First-principles data

- C15 HfCo2: r2SCAN+DMFT at 600 K with a fixed double counting, paramagnetic, with an assumed rate for phonons (remark: with mostly assumed scattering) electrical resistivity at 600 K from dynamical mean-field theory 53.2 μΩ·cm, S(600 K) from paramagnetic DMFT -24 uV/K